Q: What does DFT (r2SCAN) give for InN$_4$TaZn$_2$ (space group Pmn2$_1$)?
A: The high-frequency relative permittivity is 6.15, the ε$_{ion}$ is 5.76, the refractive index n is 2.48, the Δn is 0.098, the reflectivity below the band gap is 0.181 and the electronic polarizability α$_e$ is 16.0 Å³ per formula unit.

Q: What does r2SCAN and r2SCAN+rVV10 give for HfS$_4$Sr$_2$ (space group Pbam)?
A: The high-frequency relative permittivity is 5.44, the ε$_{ion}$ is 34.2, the refractive index n is 2.33, the Δn is 0.196, the reflectivity below the band gap is 0.160 and the electronic polarizability α$_e$ is 24.6 Å³ per formula unit.

Q: What does hybrid DFT (HSE06) give for ZnCo3F8 (space group C222)?
A: The high-frequency relative permittivity is 2.20, the refractive index n is 1.48, the Δn is 0.069, the reflectivity below the band gap is 0.038 and the electronic polarizability α$_e$ is 10.7 Å³ per formula unit.

Q: What does hybrid DFT (HSE06) give for RuSeS (space group P213)?
A: The high-frequency relative permittivity is 12.6, the refractive index n is 3.56, the Δn is 0.000, the reflectivity below the band gap is 0.315 and the electronic polarizability α$_e$ is 9.28 Å³ per formula unit.

Q: What does DFT (r2SCAN) give for Ag$_4$S$_4$Si (space group C2) (remark: has imaginary modes)?
A: The high-frequency relative permittivity is 7.36, the refractive index n is 2.71, the Δn is 0.319, the reflectivity below the band gap is 0.213, the electronic polarizability α$_e$ is 30.1 Å³ per formula unit and the highest LO frequency of the IR-active modes is 514 1/cm.

Q: What does DFT (r2SCAN) give for Sr6GeO8 (space group Fm-3m)?
A: The high-frequency relative permittivity is 3.42, the ε$_{ion}$ is 10.8, the refractive index n is 1.85, the Δn is 0.000, the reflectivity below the band gap is 0.089 and the electronic polarizability α$_e$ is 26.8 Å³ per formula unit.

Q: What does hybrid DFT (HSE06) give for BiO$_6$VZn$_2$ (space group P$\bar{1}$)?
A: The high-frequency relative permittivity is 4.29, the refractive index n is 2.07, the Δn is 0.067, the reflectivity below the band gap is 0.122 and the electronic polarizability α$_e$ is 16.2 Å³ per formula unit.

Q: What does DFT (r2SCAN) give for La3Ga5ZrO14 (space group P321)?
A: The high-frequency relative permittivity is 3.86, the refractive index n is 1.97, the Δn is 0.027, the reflectivity below the band gap is 0.106, the electronic polarizability α$_e$ is 36.0 Å³ per formula unit and the highest LO frequency of the IR-active modes is 747 1/cm.